Simulation summary

formula	symmetry	case	functional	density of states within about 0.2 eV of the Fermi level [states/eV per atom]
HfTiSbP	P63mc	(11-20) surface, 9.3 Å film	GGA-PBE	0.542
Ru	Fm-3m	(110) surface, 6.7 Å film	GGA-PBEsol	1.164
Li<sub>3</sub>Ga<sub>2</sub>	R-3m, no. 166	(0001) facet, film thickness 18.4 Å	r2SCAN meta-GGA	0.349
TaNbP2	Pmm2	(010) surface, 5.0 Å film	GGA-PBEsol	0.807
Ni<sub>3</sub>Al<sub>4</sub>	C2/m, no. 12	(001) facet, film thickness 13.7 Å	GGA-PBEsol	0.509
In<sub>2</sub>PAs	R-3m, no. 166	(11-20) facet, film thickness 5.9 Å	GGA-PBEsol	0.771
B2 PtAl	Pm-3m	(110) surface, 17.3 Å film	GGA-PBEsol	0.363
bcc molybdenum	-	(001) facet, film thickness 7.9 Å	r2SCAN meta-GGA	1.366
boron phosphide	-	film, in (110) orientation,, approximately 11 Å thick, with Sb on the outermost P sites	DFT-LDA	0.164
SnSi<sub>4</sub>C<sub>3</sub>Ge<sub>2</sub>	R3m, no. 160	(11-20) facet, film thickness 5.3 Å	r2SCAN+SOC	0.198
IrPtGeSi	P2<sub>1</sub>/m, no. 11	(010) facet, film thickness 5.4 Å	DFT-LDA	0.483
ZrMoN<sub>2</sub>	P-6m2, no. 187	(11-20) facet, film thickness 8.9 Å	GGA-PBEsol	0.660